H2O(ads) on CH2CHCH2-precovered Rh(111) with a CH2CHCH2 areal density of 3.0 × 10^14 cm⁻² (supercell area of 1.01 nm²) was studied in rev-vdW-DF2, where its net Bader charge on the adsorbate equals -0.06 e, its work function change on adsorption equals 0.26 eV and its highest harmonic wavenumber of the adsorbate equals 3707 cm-1.